Calculated properties

r2SCAN+rVV10 predicts that the (0001) surface plane of U(HPO3)2 [P-3m1, No. 164] has an ionization potential (IP) of 4.35 eV. r2SCANh gives bismuth indium rhenium oxide (Bi12In19ReO48) [C2, No. 5] a computed electronic band gap of 1.66 eV. DFT-HSE06 gives LiCuZnAl2S5 [C2221, No. 20] a formation energy of -1.12 eV/atom. r2SCAN+rVV10 predicts that NaInGeSe4 [Pnma, No. 62] has a net magnetic moment μ of 0.00 Bohr magnetons per atom. DFT-r2SCAN predicts that iron boride (Fe2B) [Fddd, No. 70] has an incompressibility of 234 GPa. In experiments on Fe2B (I4/mcm), the bulk modulus is 164 GPa. DFT-r2SCAN predicts that the (201) surface plane of hafnium tantalum germanide (Hf2TaGe2) [P4/mbm, No. 127] has a surface energy γ of 2.04 J m-2. DFT-r2SCAN gives sodium vanadium oxide (Na3V5O14) [P1, No. 1] a calculated density of 2.75 g/cc and a cohesive energy per atom of 5.49 eV/atom. r2SCAN+U predicts that W2O3(PO4)2 [P21/c, No. 14] has a shear modulus μ of 56 GPa and an E-modulus of 136 GPa. DFT-r2SCAN gives the Ta-W-Sn-Bi compound Ta8W11SnBi [P4mm, No. 99] an average volume per atom of 17.8 Å3/atom. DFT-r2SCAN gives the Ir-Cu compound Ir2Cu3 [P-3m1, No. 164] a shear modulus μ of 105 GPa and an E-modulus of 272 GPa. DFT-r2SCAN gives lanthanum scandium aluminum oxide (La2ScAlO6) [R-3, No. 148] a formation energy of -3.71 eV/atom. PBE0 predicts that Ba31O30(OH)Br [P1, No. 1] has an average volume per atom of 21.4 Å3/atom.